{"formula": "amorphous gallium-zinc oxide (5:1 Ga:Zn)", "case": "Ga atom (neighbours O at 1.88, 1.89, 1.89 and 1.89 Å; nearest metal Ga at 2.99 Å; 1.97 Å from the defect) at an O vacancy (charge +1; the missing O was bonded to 3 Ga; nearest metals Ga at 1.8 Å, Ga at 2.0 Å, Ga at 2.3 Å, Ga at 3.2 Å and Ga at 3.7 Å)", "xc": "r2SCAN meta-GGA", "remark": "a learned potential made the glass; this form is never the stable one in HSE06", "net s spin on the atom (in its PAW sphere) [electrons]": 0.014, "net p spin on the atom (in its PAW sphere) [electrons]": 0.013, "net d spin on the atom (in its PAW sphere) [electrons]": 0.007}